DFT results

PBEsol predicts that Hf3ZrCN3 in Pmm2 (-3% biaxial strain in the (001) plane) has a unit-cell parameter a of 3.113 Å, a b of 4.390 Å, a unit cell dimension c of 6.562 Å, a density of 12.60 g/cm³, an avg. NN distance r_NN of 2.196 Å and a shortest center-to-vertex distance in the Zr coordination polyhedron of 2.196 Å.